{"compound": "Ti₅Si₃(0001), Si/Ti-terminated: Si₂H₆* → 2 SiH₃*", "method": "RPBE//rev-vdW-DF2", "remark": "the program warned about an electronic state; it probably has a faster way to split; no saddle, as the path falls straight to the products", "energy of the proposed path's top above the adsorbed reactant [eV]": 0.29, "energy of the proposed path's top relative to the gas-phase reactant [eV]": -1.39}